Calculated properties

[DFT (r2SCAN)] Fe4Co3Al (Im-3m): net magnetic moment μ = 2.1 μ_B/atom
[DFT (r2SCAN)] Mo2CrSi6 (I4/mmm): net magnetic moment μ = 0.0 μ_B/atom
[r2SCAN+U] CuMn4Cr3F20 (P-1) (remark: the magnetic order is undecided): net magnetic moment μ = 1.0 μ_B/atom
[r2SCAN+U] CsCoSe₂O₈ (P-3) (remark: the magnetic order is undecided): net magnetic moment μ = 0.3 μ_B/atom